DFT results

Calculations on an isolated Y adatom on monolayer-H-covered diamond(111), one H bonded to each top C atom with r2SCAN+rVV10 yield a nearest-neighbor H distance at the lowest-energy site of 2.87 Å, an adatom height at the lowest-energy site, relative to the outermost atom of the clean surface of 2.79 Å, a net Bader charge at the lowest-energy adsorption site of 0.11 e and an abs(m<sub>s</sub>) of the adatom from Hirshfeld partitioning, lowest-energy adsorption site of 0.90 μB.